Simulation summary

[r²SCAN+rVV10] amorphous Al2O3 with 7.2 OH per nm², W atom (in a molecule with no bond to the surface; bonded to 6 C) of intact adsorbed W(CO)6, coverage 0.90 per nm² (remark: one small patch, and a learned potential made the glass; the surface is metastable, as it has a lower form; a bond of the surface opens): minimum W–C bond length = 2.03 Å, longest W–C bond length = 2.06 Å, vertical offset Δz from the highest non-H atom of the pre-adsorption surface = 2.0 Å